DFT results

[PBEsol] Sn2GeSi (R3m): elastic stiffness c33 = 110.5 GPa, elastic stiffness c44 = 27.84 GPa, Hill-averaged Poisson ratio = 0.267, Vickers hardness H_V from an empirical formula = 4.568 GPa, polycrystalline longitudinal sound velocity = 4.346 km/s, shear sound speed (polycrystalline) = 2.449 km/s
[SOGGA11] AlNbO4 (F-43m): formation energy per atom = -2.8 eV/atom